formula, space group, system, functional, remark, result
"2H-MoSe2:I (P63/mmc, 6.25% Se-site substitution, [I] = 2.0×10²¹ cm⁻³)", -, "layered crystal in bulk form, neutral dopant superlattice, r2SCAN+rVV10 cell parameters of the undoped host, SOC excluded", r²SCAN on r²SCAN+rVV10 geometries, the same calculation in HSE06 missed its lab check, "electron optical mass (pristine host, rigid-band model, same carrier concentration) 0.781 m₀; unscreened ħω_p (undoped host, rigid bands, same electron concentration) 1.89 eV"
hydroxylated α-Al2O3(0001) surface with 15.3 bridging OH groups per nm², -, "C atom (in a molecule with no bond to the surface; bonded to 2 H and 2 C; one of 2 alike) of intact adsorbed BuPO3H2, θ = 0.73 nm⁻²", r²SCAN ΔSCF on r²SCAN+rVV10 geometries, not checked against measurements, "core-level C 1s binding-energy shift (relative to C bonded to 2 H and 2 C in gaseous BuPO3H2, a mean over 2 such atoms) -0.96 eV; initial-state part of the C 1s shift (relative to C bonded to 2 H and 2 C in gaseous BuPO3H2, a mean over 2 such atoms) -0.49 eV; final-state (screening) part of the C 1s shift (relative to C bonded to 2 H and 2 C in gaseous BuPO3H2, a mean over 2 such atoms) -0.47 eV"
ZnTe (F-43m) with Cu on 6.25% of the Zn sites (1.1×10²¹ cm⁻³), -, "periodic array of neutral dopants, at the undoped r2SCAN+rVV10 lattice, no spin-orbit coupling", LAK on r²SCAN geometries, not checked against measurements, height of the valence-band maximum (VBM) above the Fermi energy 0.197 eV; E_C − E_F 2.178 eV
amorphous In-Ga-Zn oxide (In:Ga:Zn = 1:1:4), -, "In atom (bonded to 5 O; 3.97 Å from the defect) at an O vacancy holding one H (charge -1; as H on metal; the missing O was bonded to 1 Ga and 2 Zn; nearest metals Ga at 1.6 Å, Zn at 1.7 Å, Zn at 2.3 Å, Zn at 3.1 Å and Zn at 3.2 Å)", DFT (r2SCAN), "such values missed their lab check, which had only other elements; a learned potential made the glass; metals trap two of the electrons, and in HSE06 such forms are almost never as stable as charge +1; the sign means little, as η is near 1", ¹¹⁵In nuclear quadrupole coupling constant (C_Q) -181 MHz; EFG asymmetry parameter η 0.93
the aqueous equilibrium [Zr(C2H3O2)2(OH)2(H2O)] ⇌ [Zr(C2H3O2)2(OH)3]⁻ + H⁺, -, "ligand, in any protonation state: acetate", ωB97M-V/SMD//B3LYP-D4 with 12 explicit outer waters, this method missed its lab check; the method's mean absolute error on like measurements is 1.6 log units, pKa value at 25 °C 4.7; Δ_rG° at 25 °C 26.7 kJ mol⁻¹
4H-SiC, -, "substitutional Tc on the Si site, 4H polytype, charge -1, on the Si site with 4 C at 1.89 to 1.90 Å, atom: C with 3 Si at 1.86 Å and 1 Tc at 2.02 Å, 2.0 Å from the defect", DFT (r2SCAN), -, net Bader charge on C in the ground state -2.36 e; Δq_Bader(C) relative to the pristine bulk 0.37 e
α-quartz SiO2, P3221, "Mg on Si's site next to N on O's site, in its lowest form at each charge", DD-r²SCAN, depends on the cell's size; not checked against measurements, "relaxation volume in charge state +1 with the Fermi level at the valence band maximum -13.1 Å^3; V_rel (q = +1, E_F = CBM) 7.6 Å^3"
ordered Ga0.25Al0.75P, P-43m, "substitutional Ba on the Al site, atomically ordered alloy", hybrid DFT (HSE06), a lower state may be missing; a further charge may be stable; not checked against measurements, minimum stable charge state -1 e
amorphous InGaZnO4 of low density (5.53 g/cm³), -, "Ga atom (bonded to 4 O; 3.69 Å from the defect) at an O vacancy (charge 0; the missing O was bonded to 2 In and 2 Ga; nearest metals Ga at 1.8 Å, In at 1.9 Å, Ga at 2.4 Å, In at 2.6 Å and Ga at 3.4 Å)", DFT (r2SCAN), not checked against measurements; a learned potential made the glass; with the core hole its sign may differ, "Ga 1s binding energy shift without final-state effects, relative to the Ga average in the defect-free film 0.07 eV; initial-state Ga 1s core-level binding energy shift relative to the same atom in the defect-free structure -0.01 eV"
gaseous Si(CH3)3(OC(CF3)(CHC(CF3)(O))), -, -, ωB97X-D3(BJ), -, molecular dipole moment 2.38 D
an extra Na atom in amorphous HfSiO4, -, "charge +1, mean over cells", DFT (r2SCAN), a learned potential made the glass, atoms-in-molecules charge of Na at the migration TS 0.88 e; total spin moment at the transition state (TS) of the hop 0.0 μB; nearest-neighbour distance of Na at the migration saddle point 2.14 Å; host strain energy at the saddle point of the hop 0.76 eV
CuAl2, I4/mcm, "Bi migration by the vacancy mechanism, on Al's site, paired with a vacancy of Al", DFT (r2SCAN), -, μ(Bi) in the lowest-energy state 0 μB; defect relaxation volume in the ground state 5.9 Å^3; shortest Bi-Cu distance in the lowest-energy state 2.94 Å; shortest Bi-Al distance in the lowest-energy state 2.96 Å
redox pair [WOF3(OH)(H2O)]⁻ (oxidized form) / [WF3(OH)3]²⁻ (reduced form) in aqueous solution, -, -, ωB97M-V/C-PCM//B3LYP-D4 with no outer waters and a literature proton hydration energy, the same calculation in ωB97M-V/SMD missed its lab check, standard reduction potential vs. SHE -1.51 V
H/Ge(100)-(2×1) at 1 ML coverage (one H on each dimerized Ge), -, "band of the symmetric C-H stretch of CH3 bonded to N (the lower in wavenumber of 2 such; 2 modes per cell) at the reacting site after the step Ge-H* + Hf(NEtMe)4 → Ge-Hf(NEtMe)3* + HNEtMe, in-plane cell area of 1.3 nm²", r²SCAN+rVV10, not checked against measurements; the product may have lower forms, IR band intensity per simulation cell (electric field along the surface normal) 7.8 km/mol
monoclinic ZrO2, P21/c, "Y on Zr's site, charge 0, spin 1/2, about C1 symmetry, nucleus: Zr with 7 O at 2.05 to 2.25 Å, 2.17 Å from the atom with the most spin", r²SCAN on HSE06 geometries, "a lower, rearranged state exists; the isotropic part lacks core polarization; in a test radical the isotropic part was over 25% off the all-electron value", anisotropic component (A∥ − A_iso)/2 of the ⁹¹Zr hyperfine tensor 0.50 MHz
gas-phase dissociation MgPhCl⁻ → MgPh + Cl⁻, -, -, ωB97M-V//ωB97X-D3(BJ), not checked against measurements, dissociation energy (T = 0 K) 2.00 eV
defect complex of an oxygen vacancy and an added hydrogen atom near the a-HfO2/a-Al2O3 heterointerface, -, 0.9 angstroms inside the Al2O3 (amorphous) from interface 1, DFT (r2SCAN), one site in one model; the passivant doesn't stay bonded at the defect; a nearby site is lower; a lower state of another sort isn't counted; includes a wider rearrangement of the stack; its depth differs with its charge; the same calculation in HSE06 missed its lab check, "E(+3/+1) − E_V, with E_V of amorphous HfO2 1.62 eV"
HMDS/bare Pd(111), -, "coverage 0.95 × 10¹⁴ cm⁻², molecular state", r²SCAN+rVV10, -, net atoms-in-molecules (Bader) charge on the adsorbate 0.03 e; ΔΦ -0.74 eV
dissociation of SiICH3* into SiCH3* and I* on the Si-terminated HfSi(210) surface (lattice parameters b < c < a), -, -, RPBE//rev-vdW-DF2, -, "E_TS − E_IS, with the adsorbed reactant as initial state 0.20 eV"
"adsorbed H2O on Ru(0001) bearing 1.3 preadsorbed 2,3-dimethylbutadiene (dmbd) molecules per nm²", -, "1.59 nm² cell, dmbd: 2,3-dimethylbutadiene", optB88-vdW//rev-vdW-DF2, the same calculation in rev-vdW-DF2 missed its lab check on clean surfaces; the clean surface's cell may differ in width, change in E_ads with respect to the pristine surface (positive = less strongly bound) 0.03 eV
the reaction cyclo[C(CH3)(CHC(CH3)(O))OSi]* → SiC(CH3)(CHC(CH3)(O))(O)* on Rh(100), -, -, RPBE//rev-vdW-DF2, further bonds break past the saddle, "E_TS − E_IS, with the adsorbed reactant as initial state 2.24 eV"
Ga2O3 (amorphous), -, "Ga atom (bonded to 4 O; 3.89 Å from the defect) at interstitial H (charge -1; as H on metal; nearest metals Ga at 1.5 Å, Ga at 2.5 Å, Ga at 2.8 Å, Ga at 3.0 Å and Ga at 3.2 Å)", DFT (r2SCAN), such values missed their lab check; a learned potential made the glass; usually not the lowest form at this charge; includes a lasting rearrangement of the glass, ⁷¹Ga quadrupolar coupling constant C_Q -25.5 MHz; EFG asymmetry parameter η 0.29
bare molybdenum (110) substrate, -, "band of the symmetric Mo-O stretch of O bonded to C and two Mo (mixed with the symmetric Mo-C stretch of C bonded to three Mo, O and W; one mode per cell) at the reacting site after the step W(CO)6 → W(CO)5* + CO*, in-plane cell area of 1.1 nm²", DFT (PBEsol), the product may have lower forms, average bond length for the stretching mode 2.131 Å
amorphous oxide of In and Zn in the atomic ratio 5:1, -, "In atom (bonded to 6 O at 2.11 to 2.49 Å), quenched structure 5, no defects", r²SCAN with semicore states, "such values missed their lab check, which had only other elements; a learned potential made the glass", ¹¹⁵In nuclear quadrupole coupling constant (C_Q) 219 MHz
short-circuited NbN(111)/Al0.86Sc0.14N(0001)/NbN(111) capacitor with a wurtzite film and Nb-terminated electrodes, -, "single-domain film of 8 cation layers, zigzag-chain ordering of the minority cation, abrupt interfaces, rocksalt NbN coherently strained to the film", PBEsol on r²SCAN+rVV10 geometries, the same calculation in HSE06 missed its lab check, electron Schottky barrier height with polarization pointing away from the interface 0.90 eV; electron Schottky barrier height with polarization pointing toward the interface 1.80 eV; φ_Bp at the interface where P points from the electrode into the film 2.56 eV; hole Schottky barrier height with polarization pointing toward the interface 1.65 eV
interstitial Rh in a-Si:H with 10 at.% H, -, "defect charge +1, E_F at mid-gap, mean over cells (lowest-energy site in each)", r²SCAN+rVV10 on r²SCAN geometries, not checked against measurements; a learned potential made the glass; the glass settled further in some cells, solution energy relative to bulk Rh -1.38 eV; incorporation energy relative to an isolated Rh atom -7.17 eV
amorphous oxide of In and Ga in the atomic ratio 3:1, -, "O atom (bonded to 3 In and 1 Ga; to 2 In and 1 Ga without the defect; 3.65 Å from the defect) at an O vacancy holding two H (charge +2; as one H on metal and a hydroxyl; the missing O was bonded to 3 In and 1 Ga; nearest metals In at 2.1 Å, Ga at 2.2 Å, In at 2.2 Å, In at 2.5 Å and In at 3.4 Å)", LAK on r²SCAN geometries, such values missed their lab check; a learned potential made the glass, ¹⁷O quadrupolar coupling constant C_Q -2.89 MHz
4H-SiC (P63mc) with Mn on 2.78% of the Si sites (1.3×10²¹ cm⁻³), -, "periodic array of neutral dopants, site beside 4 C (quasi-cubic), at the undoped r2SCAN lattice, site symmetry 3m, no spin-orbit coupling", LAK on r²SCAN geometries, "not checked against measurements; another form is close in energy, and other methods may prefer it", theoretical centre of gravity of the minority-spin impurity band in the band gap above the top of the valence band 3.01 eV; theoretical lowest energy of the in-gap impurity band in the minority-spin channel with respect to the valence band edge 2.77 eV; theoretical minority-spin in-gap impurity band maximum above the valence band edge 3.10 eV; occupied fraction of the minority-spin impurity band in the gap 0.0 %; weight of the minority-spin in-gap impurity states on the Mn site 75 %; total projected weight on Mn's neighbors of the in-gap impurity states in the minority spin channel 4 %
gaseous AlH3(py), -, name: trihydrido(pyridine)aluminium, binary-encounter-Bethe (BEB) theory on G0W0 levels//ωB97X-D3(BJ), this method missed its lab check, maximum total ionisation cross section by electron impact 17.2 Å²
interstitial B at the coincidence interface of Al-terminated θ-CuAl2(001) with Ti(0001), -, "interfacial solute density of one atom per 1.08 nm², 3:15 surface cells in coincidence at 15°, titanium layer strained by 0.1% and -3.6%", DFT (r2SCAN), "not checked against measurements; an idealized interface, with no sites tried inside the Ti; the partner has distorted; may depend strongly on the coverage; the host has moments that may be an artifact; the interface was relaxed in a higher electronic state; a lower, rearranged form isn't counted; the conductor would break within itself first; the fracture surfaces are metastable", free-surface segregation energy from an interstitial site in bulk CuAl2 (negative if bound) (solute on the Ti fracture surface) -2.01 eV
the second transition state in the aqueous cleavage of the Si-O bond of Si(C(CH3)3)(OH)2-OSiH3 (a cluster model of a low-k film or a silane's monolayer) by water, -, "3 further explicit waters, in pure water, associative path; at this point: Si-O breaks and H transfer", ωB97M-V/SMD//B3LYP-D4, -, Wiberg bond index (WBI) for the Si-O bond to the departing group 0.42; IAO charge on the central Si atom 1.75 e; partial charge on the leaving oxygen from intrinsic atomic orbital analysis -0.94 e
single-layer AgSbP2S6 with the CuInP2S6 structure, -, "high-symmetry nonpolar form, relaxed lattice", DFT (r2SCAN), not checked against measurements; it has no polar well, total energy minus that of the polar form -0.02 meV per 10-atom cell